Computed values

We ran rev-vdW-DF2 on CdCl₂ (R-3m) (remark: doubtful) and found that its hole effective mass (harmonic mean over directions) is 1.282 m₀.

We ran DFT-r2SCAN on Mg substituting for Li in LiNbO2 (P63/mmc) (1 in 8) and found that its lattice parameter a is 2.901 Å, its unit cell dimension c is 10.49 Å, its average distance from the impurity site to the 6 nearest atoms is 2.068 Å and its change in average atomic volume is 0.620 %.

We ran optB88-vdW on a Cd substitutional on Al (next to 6 Al, 2 Pt and 6 Rh) in Rh₅PtAl₆ (C2/m) (1/18 substitution) and found that its electronic DOS in a window of about ±0.4 eV centered on the Fermi energy is 0.340 states/eV per atom.

We ran DFT-HSE06 on InGa3Al6As6Sb4 (C2) and found that its average nearest-neighbor distance around Ga (CN = 4) is 2.495 Å and its average nearest-neighbor distance around In (CN = 4) is 2.632 Å.

When a neutral Cd vacancy (site 3 of 3) in ordered Cd₀.₅Zn₀.₅S (P3m1) (36-site supercell) is calculated with DFT-HSE06 (remark: doubtful: the moment doesn't fit the electron count, so bands are partly filled on this k-mesh), the theoretical maximum bandgap in the neighbourhood of the Fermi energy is 2.021 eV, the theoretical HOMO-LUMO energy gap ΔE_HL is 0.000 eV, the M_tot per cell is 1 Bohr magnetons and the largest on-site spin moment is 0.374 Bohr magnetons.

When a (100) slab of Cs₂VF₄ (I4/mmm) (t_film = 4.2 Å) is calculated with HSE03 (remark: not the ground state), the largest on-site spin moment is 2.393 Bohr magnetons.

When a neutral Sc vacancy in Sc2PdGa3 (P63/mmc) (36-atom cell) is calculated with r²SCAN+D3(BJ)-ATM, the electronic DOS in a window of about ±0.4 eV centered on the Fermi energy is 0.658 states/eV per atom.

We ran TASK on a neutral O interstitial in TiNbV (P4/nmm) (24-site supercell) and found that its electronic DOS in a window of about ±0.4 eV centered on the Fermi energy is 1.165 states/eV per atom.